Compound  Case  Method  Remark  Result
amorphous InGaZnO4 generated with a cooling rate of 3 K/ps  hydroxyl's H at interstitial H (charge +1)  r2SCAN  such values missed their lab check, which had only other elements; a learned potential made the glass; some sites include a lasting rearrangement of the glass  unsigned quadrupolar coupling C_Q of the ²H nucleus, average of 26 sites 0.234 MHz; magnitude of the ²H NQCC C_Q, lowest of 26 sites 0.145 MHz; largest absolute ²H quadrupole coupling constant C_Q among 26 sites 0.299 MHz; site-to-site variation in the absolute ²H quadrupole coupling constant C_Q (1σ, 26 sites) 0.040 MHz; absolute ²H quadrupole coupling constant C_Q, averaged over the 4 sites where the attached O is coordinated by 2 In and 1 Zn 0.270 MHz; absolute ²H quadrupole coupling constant C_Q, averaged over the 3 sites where the attached O is coordinated by 1 In and 1 Ga 0.210 MHz
amorphous In-Ga-Zn-O (In:Ga:Zn = 4:2:3)  H on metal at an O vacancy holding one H (charge +1)  r2SCAN  such values missed their lab check, which had only other elements; a learned potential made the glass; some sites include a lasting rearrangement of the glass  unsigned quadrupolar coupling C_Q of the ²H nucleus, average of 18 sites 0.056 MHz; magnitude of the ²H NQCC C_Q, lowest of 18 sites 0.023 MHz; largest absolute ²H quadrupole coupling constant C_Q among 18 sites 0.079 MHz; site-to-site variation in the absolute ²H quadrupole coupling constant C_Q (1σ, 18 sites) 0.020 MHz; size of the quadrupole coupling C_Q of ²H (mean over the 5 sites where it's bonded to 2 In) 0.046 MHz; size of the quadrupole coupling C_Q of ²H (mean over the 4 sites where it's bonded to 1 In and 1 Ga) 0.070 MHz
amorphous In-Ga-Zn-O (In:Ga:Zn = 4:1:1)  H on metal at an O vacancy holding one H (charge -1; with two electrons trapped on metals)  r2SCAN  such values missed their lab check, which had only other elements; a learned potential made the glass; most sites may ionize in a larger cell; some sites aren't minima in HSE06; some sites include a lasting rearrangement of the glass; most sites are probably less stable than at charge +1  unsigned quadrupolar coupling C_Q of the ²H nucleus, average of 10 sites 0.059 MHz; magnitude of the ²H NQCC C_Q, lowest of 10 sites 0.027 MHz; largest absolute ²H quadrupole coupling constant C_Q among 10 sites 0.095 MHz; site-to-site variation in the absolute ²H quadrupole coupling constant C_Q (1σ, 10 sites) 0.020 MHz
amorphous In-Ga-Zn oxide (In:Ga:Zn = 10:1:1)  H on metal at an O vacancy holding one H (charge -1; with two electrons trapped on metals)  HSE06 on r²SCAN geometries  such values missed their lab check, which had only other elements; a learned potential made the glass; most sites may ionize in a larger cell; some sites include a lasting rearrangement of the glass; most sites are probably less stable than at charge +1  unsigned quadrupolar coupling C_Q of the ²H nucleus, average of 9 sites 0.053 MHz; magnitude of the ²H NQCC C_Q, lowest of 9 sites 0.038 MHz; largest absolute ²H quadrupole coupling constant C_Q among 9 sites 0.069 MHz; site-to-site variation in the absolute ²H quadrupole coupling constant C_Q (1σ, 9 sites) 0.012 MHz
amorphous In-Ga-Zn oxide (In:Ga:Zn = 1:3:2)  hydroxyl's H at interstitial H (charge -1; with two electrons trapped on metals)  LAK on r²SCAN geometries  such values missed their lab check, which had only other elements; a learned potential made the glass; some sites may ionize in a larger cell; some sites include a lasting rearrangement of the glass; most sites are probably less stable than at charge +1  unsigned quadrupolar coupling C_Q of the ²H nucleus, average of 21 sites 0.236 MHz; magnitude of the ²H NQCC C_Q, lowest of 21 sites 0.099 MHz; largest absolute ²H quadrupole coupling constant C_Q among 21 sites 0.302 MHz; site-to-site variation in the absolute ²H quadrupole coupling constant C_Q (1σ, 21 sites) 0.053 MHz; absolute ²H quadrupole coupling constant C_Q, averaged over the 7 sites where the attached O is coordinated by 1 Ga and 1 Zn 0.266 MHz; size of the quadrupole coupling C_Q of ²H (mean over the 3 sites where its O is bonded to 1 In, 1 Ga and 1 Zn) 0.191 MHz
amorphous In-Ga-Zn oxide (In:Ga:Zn = 3:2:1)  H on metal at an O vacancy holding one H (charge -1; with two electrons trapped on metals)  LAK on r²SCAN geometries  such values missed their lab check, which had only other elements; a learned potential made the glass; most sites may ionize in a larger cell; some sites include a lasting rearrangement of the glass; most sites are probably less stable than at charge +1  unsigned quadrupolar coupling C_Q of the ²H nucleus, average of 6 sites 0.061 MHz; magnitude of the ²H NQCC C_Q, lowest of 6 sites 0.024 MHz; largest absolute ²H quadrupole coupling constant C_Q among 6 sites 0.089 MHz; site-to-site variation in the absolute ²H quadrupole coupling constant C_Q (1σ, 6 sites) 0.021 MHz
a-InGaO (In:Ga = 3:1)  H on metal at an O vacancy holding two H (charge +2)  LAK on r²SCAN geometries  such values missed their lab check, which had only other elements; a learned potential made the glass; some sites include a lasting rearrangement of the glass  unsigned quadrupolar coupling C_Q of the ²H nucleus, average of 4 sites 0.076 MHz; magnitude of the ²H NQCC C_Q, lowest of 4 sites 0.043 MHz; largest absolute ²H quadrupole coupling constant C_Q among 4 sites 0.103 MHz; site-to-site variation in the absolute ²H quadrupole coupling constant C_Q (1σ, 4 sites) 0.025 MHz
amorphous In-Ga-Zn oxide (In:Ga:Zn = 2:1:1)  hydroxyl's H at interstitial H (charge +1)  LAK on r²SCAN geometries  such values missed their lab check, which had only other elements; a learned potential made the glass; some sites aren't minima in HSE06; some sites include a lasting rearrangement of the glass  size of the quadrupole coupling C_Q of ²H (mean over the 4 sites where its O is bonded to 1 In, 1 Ga and 1 Zn) 0.161 MHz
a-InZnO (In:Zn = 1:5)  H on metal at an O vacancy holding one H (charge -1; with two electrons trapped on metals)  r2SCAN  such values missed their lab check, which had only other elements; a learned potential made the glass; most sites may ionize in a larger cell; most sites are probably less stable than at charge +1  unsigned quadrupolar coupling C_Q of the ²H nucleus, average of 5 sites 0.056 MHz; magnitude of the ²H NQCC C_Q, lowest of 5 sites 0.037 MHz; largest absolute ²H quadrupole coupling constant C_Q among 5 sites 0.067 MHz; site-to-site variation in the absolute ²H quadrupole coupling constant C_Q (1σ, 5 sites) 0.013 MHz